DFT results

At the DFT-r2SCAN level, an atomically thin sheet of Sn<sub>6</sub>MgZnO<sub>8</sub> (remark: doubtful) shows a CBM effective mass of 0.81 m_0.
According to DFT-PBEsol, GaAlP<sub>2</sub> (space group P3m1) (-2.4% biaxial strain in the (11-20) plane) (remark: doubtful) has a CBM effective mass of 0.33 m_0.
According to DFT-r2SCAN, BaPbHf<sub>2</sub>O<sub>6</sub> (space group P4/mmm) has a CBM effective mass of 0.81 m_0.
At the DFT-PBE level, InAlB2N4 (space group Pm) shows a CBM effective mass of 0.32 m_0.
At the DFT (LDA) level, Cd<sub>3</sub>Zn<sub>3</sub>S<sub>5</sub>Se (space group Cm) shows a CBM effective mass of 0.12 m_0.
At the DFT-r2SCAN level, Mg<sub>2</sub>PI (space group R3m) (remark: doubtful) shows a CBM effective mass of 0.22 m_0.
According to DFT (LDA), BaCdFeH<sub>6</sub> (space group F-43m) has a CBM effective mass of 0.99 m_0.
At the rSCAN level, alpha-germanium monosulfide (+2% biaxial strain in the (100) plane) shows a CBM effective mass of 0.30 m_0.
According to GLLB-SC, MgZn<sub>3</sub>O<sub>4</sub> (space group P3m1) (-1.6% biaxial strain in the (0001) plane) has a CBM effective mass of 0.30 m_0.
According to DFT-PBE, Ge<sub>3</sub>Si<sub>3</sub>N<sub>8</sub> (space group R3) has a CBM effective mass of 0.35 m_0.
According to revTPSS, InAgZr2O6 (space group I-42m) (on the lattice of InAgTi2O6) has a CBM effective mass of 0.33 m_0.
According to DFT-PBEsol, MgZnSi<sub>2</sub>N<sub>4</sub> (space group P2<sub>1</sub>) (-0.75% biaxial strain in the (001) plane) has a CBM effective mass of 0.36 m_0.
At the PBEsol+U level, an atomically thin sheet of NiV<sub>2</sub>O<sub>6</sub> (nickel metavanadate) (+1.5% biaxial strain in its plane) shows a CBM effective mass of 1.12 m_0.
At the DFT-PBE level, HfSi<sub>3</sub>O<sub>8</sub> (space group C2) (+1.6% uniaxial strain along [001]) shows a CBM effective mass of 0.62 m_0.
At the DFT-r2SCAN level, GeCS<sub>4</sub> (space group I-4) shows a CBM effective mass of 0.94 m_0.
According to DFT (LDA), SnSSe (space group Cm) (-1% biaxial strain in the (001) plane) (remark: doubtful: the k-points may have missed a band edge, or a crossing of bands) has a CBM effective mass of 0.34 m_0.
At the DFT-PBE level, MgCu2O4 (space group I41/a) (at 1.5 GPa) shows a CBM effective mass of 2.28 m_0.
According to DFT-PBE, Sn<sub>3</sub>SSe<sub>5</sub> (space group P3m1) (-3% uniaxial strain along [0001]) (remark: doubtful: the gap is so narrow that the bands may be inverted) has a CBM effective mass of 0.25 m_0.
At the DFT (LDA) level, ScGaN<sub>2</sub> (space group R-3m) (+1.5% uniaxial strain along [11-20]) (remark: doubtful) shows a CBM effective mass of 0.50 m_0.
According to DFT-r2SCAN, Li<sub>3</sub>SbS<sub>4</sub> (lithium thioantimonate) (space group I-43m) (remark: doubtful) has a CBM effective mass of 1.22 m_0.
At the DFT-PBE level, Pb<sub>2</sub>HfTiS<sub>6</sub> (space group Pmm2) (remark: doubtful) shows a CBM effective mass of 0.70 m_0.
At the AM05 level, rutile titanium dioxide (space group P4<sub>2</sub>/mnm) (+5.4% shear strain between [110] and [001]) (remark: doubtful) shows a CBM effective mass of 0.80 m_0. As measured, unstrained TiO2 (anatase, I41/amd) has an electron mass of 1 m_e (single crystal).
According to DFT-r2SCAN, B<sub>4</sub>PN<sub>3</sub> (space group P-43m) has a CBM effective mass of 0.35 m_0.
At the DFT-r2SCAN level, Ga<sub>5</sub>AlSb<sub>6</sub> (space group P3m1) (at 1.5 GPa) shows a CBM effective mass of 0.05 m_0.
At the PBE+SOC level, SnSiO<sub>4</sub> (space group F-43m) (at 5 GPa) shows a CBM effective mass of 0.50 m_0.
At the DFT-PBE level, Sn<sub>2</sub>Ge<sub>2</sub>SeTe<sub>3</sub> (space group Cm) (+1.6% uniaxial strain along [001]) shows a CBM effective mass of 0.15 m_0.
At the revPBE level, Cs<sub>2</sub>TlBiBr<sub>6</sub> (space group Fm-3m) shows a CBM effective mass of 0.25 m_0.
According to DFT-PBEsol, Ca2SnTiO6 (space group P4/mmm) (remark: doubtful) has a CBM effective mass of 0.63 m_0.
At the DFT (LDA) level, ScInN<sub>2</sub> (space group C2/m) (remark: doubtful) shows a CBM effective mass of 0.62 m_0.
At the DFT-r2SCAN level, TiSiO4 (space group Cmmm) shows a CBM effective mass of 0.92 m_0.
According to DFT (LDA), MoTiNa2O6 (space group R3, no. 146) (+3% biaxial strain in the (0001) plane, other dimensions held) has a CBM effective mass of 1.00 m_0.
At the DFT-PBE level, Ga<sub>3</sub>ScO<sub>6</sub> (space group R-3) (R-3 order with 50% unlike pairs) shows a CBM effective mass of 0.29 m_0.